triclinic VBr3 (space group P-1) was studied in r2SCAN+U+rVV10, where its formation energy equals -1.05 eV per atom. In the lab, VBr3 (R-3) shows a formation enthalpy of -433.5 kJ/mol (298 K).
A neutral Mo vacancy in Mo2AlGe3 (space group P1) (Mo-rich) was studied in DFT (r2SCAN), where its formation energy equals 1.98 eV.
Within DFT (r2SCAN), orthorhombic Sc5As2S (space group Pnma) is found to have a bulk modulus of 95 GPa.
rhombohedral Bi5Al3Br12 (space group R-3c) was studied in hybrid DFT (HSE06), where its calculated least direct gap equals 2.21 eV and its calculated band gap with spin-orbit coupling equals 1.83 eV.
Within DFT (r2SCAN), the (001) surface of Li2SbF5 (space group Cm) is found to have a surface energy of 0.39 J/m².
Within r2SCAN+rVV10, hexagonal BiZr4Te3 (space group P-6m2) is found to have a formation energy of -0.90 eV per atom.
Within r2SCANh, rhombohedral MgTiN2 (space group R-3m) is found to have a volume of 9.7 Å³ per atom.
Within r2SCAN+rVV10, the (2-21) surface of NbBrCl4 (space group P-1) is found to have a surface energy of 0.13 J/m².